ZrIn2 (space group I41/amd); r2SCAN; V/N 22 Å^3/atom